Simulation summary

crystal; system; method; remark; mean energy of the majority-spin Cu d level in the valence band (above the valence band edge) [eV]; bottom of the majority-spin Cu d level in the valence band (above the valence band edge) [eV]; top of the majority-spin Cu d level in the valence band (above the valence band edge) [eV]; filling of the majority-spin Cu d level in the valence band [%]; share on Cu of the majority-spin Cu d level in the valence band [%]
F-43m CdTe host with copper incorporated at 3.12% of the cadmium lattice positions (4.5×10²⁰ cm⁻³); periodic dopant array, charge state q = 0, cell fixed to the undoped r2SCAN+rVV10 lattice, no SOC; LAK on r²SCAN geometries; not checked against measurements; -0.32; -0.54; -0.27; 100; 31